Calculated properties

Crystal	Symmetry	Method	Result
RaIrPtSe4O2	C2, #5	r2SCAN	density 7.724 g/cc; average distance from each atom to its closest neighbor 2.266 angstrom; a-axis lattice constant 5.700 angstrom; b-axis lattice constant 10.81 angstrom; cell length c 6.815 angstrom; β (conventional cell) 100.3 degrees
Ir3RuO8	Immm, #71	r2SCAN	density 10.56 g/cc; average distance from each atom to its closest neighbor 1.953 angstrom; a-axis lattice constant 6.297 angstrom; b-axis lattice constant 6.342 angstrom; cell length c 6.344 angstrom; Ru–neighbour distance averaged over the 6 closest atoms 1.973 angstrom
YbIr2	Fd-3m	r2SCAN	density 17.76 g/cc
PdPt2NiS8	C2/m, #12	HSE06+D3	density 5.884 g/cc; average distance from each atom to its closest neighbor 2.299 angstrom; a-axis lattice constant 11.76 angstrom; b-axis lattice constant 6.920 angstrom; cell length c 6.841 angstrom; β (conventional cell) 124.6 degrees